Computed values

[r2SCAN+rVV10//rev-vdW-DF2] gaseous Cu2(C14H25N2O)2 in the saturated vapor over solid Cu2(C14H25N2O)2 (C14H25N2O has SMILES COC(=NC1CCCCC1)[N-]C1CCCCC1), 2 formula units per primitive cell of the P21/c molecular crystal (remark: the same calculation in rev-vdW-DF2 missed its lab check on differences between like compounds; melting and decomposition are ignored; a very soft mode may overstate the entropy and pressure): mole fraction x at the 1 Torr vapor-pressure temperature = 1
[HSE06-D3(BJ)//r2SCAN+rVV10 with a ωB97M-V cluster correction] α-cristobalite SiO2(101) with 4.9 single silanols per nm², reaction O-SiH(NMe2)2* + H → O-SiH(NMe2)* + HNMe2 (ligand's removal by a hydrogen atom; following O-H* + SiH(NMe2)3 → O-SiH(NMe2)2* + HNMe2; the grafted Si is bonded to one O of the surface), 1.63 nm² cell (remark: not checked against measurements): binding energy before reaction (negative if bound) = 0.05 eV, overall reaction energy, from separated reactants to separated products = 0.41 eV
[RPBE//rev-vdW-DF2] dissociation of adsorbed CH2CHC into CHCHC* and H* on Al-terminated Al3Ti(110) (remark: not checked against measurements): ΔE of reaction with adsorbates at infinite separation = 0.41 eV
[r2SCAN-D4//ωB97X-D3(BJ)] the gas-phase dissociation GeCl2(NMe2) → GeCl2 + NMe2 (remark: not checked against measurements): ΔE_diss(0 K) = 1.26 eV
[r2SCAN+rVV10] isolated GeO2(001) slab of 4 cation planes built from the α-PbO2-like Pbcn phase, indices defined for lattice constants 4.3, 5.3, 4.8 Å, nothing adsorbed (remark: not checked against measurements; it may have no barrier to the lower form; only metastable): layer-averaged cation Bader charge (cation layer 1 from the surface, mean of top and bottom) = 2.47 e, layer-averaged cation Bader charge (cation layer 2 from the surface, mean of top and bottom) = 2.58 e
[ωB97M-V/SMD//B3LYP-D4] cleavage of the Si–N bond of the silicon nitride cluster model Si(NH2)2F-NHSiH3 by H2SO4 in aqueous solution, microsolvated by 3 additional H2O, c(preassociated etchant) = 1 mol/L, associative path (remark: this method missed its lab check): electronic energy of the sixth intermediate relative to the separated reactants (adduct) = -213.5 kJ/mol, electronic energy of the seventh transition state relative to the separated reactants (Si-N breaks) = -162.2 kJ/mol, electronic energy of the post-reactive complex measured from the reactants at infinite separation = -182.4 kJ mol⁻¹
[DFT (LDA)] rutile cell of 8 TiO2 formula units in which 1 N and 1 F occupy O sites, most stable ordering identified (Cm), optimized at zero stress, undistorted rutile axes labeled so that a ≤ b (remark: not checked against measurements; undoped rutile TiO2 comes out much too soft; includes local shifts around the defects): average polar shift of Ti in the a direction = 0.009 Å, polar displacement parallel to b averaged over titanium sites = 0.009 Å, average Ti polar off-centering along c = 0.022 Å, ionic contribution to the polarization based on formal charges = 5.4 μC/cm²
[r2SCAN-D4//ωB97X-D3(BJ)] gas-phase ion-pair formation e⁻ + RhCp(cod) → Rh(cod)⁺ + Cp⁻ + e⁻, cod: 1,5-cyclooctadiene (remark: not checked against measurements): 0 K thermochemical threshold energy = 8.11 eV
[r2SCAN ΔSCF on r2SCAN+rVV10 geometries] bare GaN(10-10) surface, B atom (in BCl2; bonded to 2 Cl, and to N of the surface) of reacted BCl3 (split into BCl2 (on N) and Cl (on Ga)), at a coverage of 1.01/nm² (remark: not checked against measurements; other products may be lower): initial-state contribution to the boron 1s chemical shift from boron with 3 bonded chlorine neighbours in BCl3 vapour = -0.36 eV
[r2SCAN + T-matrix and Boltzmann transport] zinc-blende GeSi, substitutional Ni impurity at the Ge site (NiGe), ordered approximant, 1×10²⁶ neutral defects/m³ (remark: this method missed its lab check; rough, as its electronic state depends on the k-points; the real, disordered material conducts heat much less well): mode-averaged phonon-defect scattering rate at ν = 0.5 THz = 1.3 ns⁻¹, mode-averaged phonon-defect scattering rate at ν = 1 THz = 170 ns⁻¹, mode-averaged phonon-defect scattering rate at ν = 1.5 THz = 150 ns⁻¹, mode-averaged phonon-defect scattering rate at ν = 2 THz = 130 ns⁻¹, mode-averaged phonon-defect scattering rate at ν = 3 THz = 76 ns⁻¹, mode-averaged phonon-defect scattering rate at ν = 4 THz = 91 ns⁻¹
[TASK] AuCu3-type ScPd3 (remark: not checked against measurements): G/A (ballistic) across (001) = 0.525 ×10¹⁵ S/m², G/A (ballistic) across (110) = 0.562 ×10¹⁵ S/m², G/A (ballistic) across (111) = 0.591 ×10¹⁵ S/m², ballistic conductance per area, mean over all planes = 0.562 ×10¹⁵ S/m²
[DFT (r2SCAN)] InGaZnO4 with an amorphous structure, Ga atom (bonded to 4 O; 3.97 Å from the defect) at an O vacancy (charge +2; the missing O was bonded to 3 In and 1 Ga; nearest metals Ga at 2.2 Å, In at 2.2 Å, In at 2.3 Å, In at 2.6 Å and Ga at 3.4 Å) (remark: such values missed their lab check; a learned potential made the glass): nuclear quadrupole coupling constant C_Q of ⁷¹Ga = 18.2 MHz, electric field gradient asymmetry parameter = 0.63
[B2GP-PLYP-D3(BJ)//ωB97X-D3(BJ)] process HONO(g) + e⁻ → NO2(g) + H⁺(g) + 2e⁻, parent molecule: nitrous acid (remark: this method's mean absolute error is over its lab check's limit): 0 K thermochemical threshold energy = 16.65 eV
[harmonic transition-state theory on r2SCAN+rVV10//rev-vdW-DF2] COOH(ads) → CO2(ads) + H(ads) on Ni-terminated δ-Ni2Si(100) (axes b < a < c) (remark: the same calculation in rev-vdW-DF2 missed its lab check on barriers): log10 of the forward rate constant in s⁻¹ at 200 °C = 2.2, log10 of the forward rate constant in s⁻¹ at 300 °C = 4.2, log10 of the forward rate constant in s⁻¹ at 400 °C = 5.6, common logarithm of the rate constant of the back reaction in s⁻¹ per site, at 300 °C and unit coverages = 2.7
[r2SCAN+rVV10] Nb/o-HfO2/Nb stack in short circuit ((001)-oriented Pca2_1 film, (110)-oriented metal), 8 cation monolayers, bcc niobium epitaxially strained to the film, atomically sharp interfaces, single domain, P measured from cubic fluorite (remark: this method missed its lab check; includes any change in the interface's bonding): electron barrier change ΔΦ_n upon polarization switching (away from the electrode minus toward it) = -0.23 eV, electron barrier change ΔΦ_n upon switching, scaled to the thick-film limit (polarization away from the electrode minus toward it) = -0.22 eV, effective screening length of the electrodes = -0.018 Å
[ωB97M-V/C-PCM//B3LYP-D4] cleavage of the Ge–Ge bond in GeH(GeH3)F-GeH3 (Ge cluster model) by F⁻ in aqueous solution, 3 additional explicit H₂O, etchant at 1 mol L⁻¹, associative reaction path (remark: this method missed its lab check; in ωB97M-V/SMD it lies below a neighboring minimum, so is no barrier from that side): Gibbs energy of the second transition state relative to the separated reactants (Ge-O forms and Ge-Ge breaks, 25 °C) = 109.2 kJ/mol
[DFT-PBEsol] perovskite-type LaAlO3, epitaxial (001) film, 0% in-plane biaxial strain, P-1 symmetry, axes a_pc ≤ b_pc (remark: not checked against measurements; its symmetry isn't settled): lattice constant a = 3.779 Å, cell parameter along the b axis = 3.779 Å, unit cell parameter c = 3.783 Å, volume per formula unit = 54.03 Å^3, avg. ∠M–X–M (X = anion linking MX₆ octahedra) = 168.2 degrees, max. cell-angle deviation from 90° = 0.2 degrees
[DFT-PBEsol] Ruddlesden-Popper-type Sr5Ti4O13, stress-free, space group Ccc2 (remark: not checked against measurements): lowest optical phonon frequency at q = 0 (44-atom cell, no non-analytic correction) = 27 cm-1, frequency of the highest zone-center optical mode (44 atoms per cell, no LO/TO splitting) = 817 cm-1
[hybrid DFT (HSE06)] a-In–Ga–Zn–O with cation ratio In:Ga:Zn = 1:3:2, O vacancy (charge +1; the missing O was bonded to 1 In and 3 Ga; nearest metals Ga at 1.6 Å, Ga at 1.8 Å, Ga at 2.3 Å, In at 2.4 Å and Ga at 3.2 Å) (remark: not checked against measurements; a learned potential made the glass): ΔE vs. the mean of the q+1 and q−1 charge states (state q never stable if ΔE > 0) = 0.93 eV
[RPBE on r2SCAN+rVV10 geometries] parallel-plate capacitor of wurtzite-type AlN(0001) with both Pd(110) plates grounded, single-domain film of 8 cation layers, abrupt interfaces, fcc-Pd coherently strained to the film (remark: the same calculation in r2SCAN+rVV10 missed its lab check; includes any change in the interface's bonding): electron barrier change ΔΦ_n upon polarization switching (away from the electrode minus toward it) = 0.82 eV
[PBE0-D3(BJ)] gas-phase reaction SiF3(NiPr2) → SiF3(NHiPr) + propene: magnitude of the imaginary frequency at the transition state = 1794 cm-1, C-H distance of the breaking bond at the TS = 1.297 Å, N-C distance of the breaking bond at the TS = 2.202 Å, r‡(N···H), forming = 1.466 Å
[DFT (r2SCAN)] amorphous In-Zn mixed oxide with a molar In-to-Zn ratio of 1:1, Zn atom (bonded to 4 O at 1.97 to 2.02 Å), quenched structure 2, no defects (remark: such values missed their lab check; a learned potential made the glass; the sign means little, as η is near 1): ⁶⁷Zn quadrupole coupling C_Q (eQV_zz/h) = 20.0 MHz, electric field gradient asymmetry parameter = 0.91
[r2SCAN-D4//PBE0-D3(BJ)] gas-phase reaction AlMeCl2(NCMe) → AlMeCl2 + MeCN, NCMe: acetonitrile (remark: this method missed its lab check): BDE_298 = 102.3 kJ mol⁻¹
[scalar-relativistic r2SCAN] isolated neutral Mn–Ni atom pair, projectile: Mn, target: Ni at rest, energy: lab frame, scattering: classical, potential: repulsive part, state: lowest found (remark: not checked against measurements): nuclear stopping cross-section S_n(E) at E = 194 eV = 296 eV Å², nuclear stopping cross-section S_n(E) at E = 581 eV = 554 eV Å², nuclear stopping cross-section S_n(E) at E = 1936 eV = 1000 eV Å², nuclear stopping cross-section S_n(E) at E = 5808 eV = 1600 eV Å²
[rev-vdW-DF2] CH3OH adsorbed on the Mo(111) surface: change in zero-point energy upon adsorption = 0.03 eV, net Bader charge of the adsorbate = -0.06 e, adsorption-induced work function change at a coverage of one adsorbate per 1.2 nm² = -0.45 eV, highest adsorbate normal-mode frequency (harmonic approximation) = 3308 cm-1
[r2SCAN+rVV10] (111)-oriented bixbyite-phase In2O3 with HCl adsorbed on its previously bare surface at an areal density of 0.6 nm⁻², 1.78 nm² surface cell: number of broken back bonds per cell = 0.0
[DFT (r2SCAN)] amorphous In-Ga-Zn oxide (In:Ga:Zn = 5:1:3), O atom (bonded to 1 In, 1 Ga and 2 Zn; 2.50 Å from the defect) at an O vacancy holding one H (charge +1; as H on metal; the missing O was bonded to 2 In, 1 Ga and 1 Zn; nearest metals In at 2.0 Å, In at 2.2 Å, Zn at 2.5 Å, Ga at 2.8 Å and Zn at 3.6 Å) (remark: not checked against measurements; a learned potential made the glass; the structure isn't a minimum in HSE06; without the cell's charged background, about 0.2 eV higher per unit of positive charge; with the core hole its sign may differ): initial-state ΔBE(O 1s) vs. the O mean in the defect-free film = 0.68 eV, initial-state chemical shift of the O 1s XPS binding energy from the same atom's defect-free value = 0.40 eV
[B2GP-PLYP-D3(BJ)//ωB97X-D3(BJ)] the gas-phase dissociative electron attachment e⁻ + GeHBr3 → GeHBr2⁻ + Br (remark: not checked against measurements): 0 K thermochemical threshold energy = 0.21 eV
[DFT (r2SCAN)] a-In–Ga–Zn–O with cation ratio In:Ga:Zn = 3:1:1, O atom (bonded to 1 In and 2 Ga at 1.83 to 2.21 Å), quenched structure 3, no defects (remark: such values missed their lab check; a learned potential made the glass): ¹⁷O NMR quadrupolar coupling parameter C_Q = 4.92 MHz, electric field gradient asymmetry parameter = 0.48
[optB88-vdW//rev-vdW-DF2] dissociation of adsorbed H2O into adsorbed OH and H on Ru(0001) at an EtCp precoverage of 1.9 nm⁻², surface cell area 1.59 nm² (remark: not checked against measurements): ΔE of reaction with adsorbates at infinite separation = -0.54 eV
[HSE06 on r2SCAN geometries] a-In–Ga–Zn–O with cation ratio In:Ga:Zn = 4:1:1, O atom (bonded to 2 In and 2 Ga; 3.67 Å from the defect) at an O vacancy (charge 0; the missing O was bonded to 4 In; nearest metals In at 1.6 Å, In at 2.0 Å, In at 2.2 Å, In at 2.6 Å and Ga at 3.7 Å) (remark: such values missed their lab check; a learned potential made the glass; it may ionize in a larger cell; the sign means little, as η is near 1): ¹⁷O NMR quadrupolar coupling parameter C_Q = -2.97 MHz
[transition-state theory with Eckart tunneling on ωB97M-V//ωB97X-D3(BJ)] gas-phase protolysis MoOF4 + HN(CH3)2 → MoO(N(CH3)2)F3 + HF (remark: this method missed its lab check on rates): log10 of the ratio of reaction rate to collision rate at 100 °C in the high-pressure limit = -8.6, log10 of the ratio of reaction rate to collision rate at 200 °C in the high-pressure limit = -7.8, log10 of the ratio of reaction rate to collision rate at 300 °C in the high-pressure limit = -7.3, log10 of the ratio of reaction rate to collision rate at 400 °C in the high-pressure limit = -7.0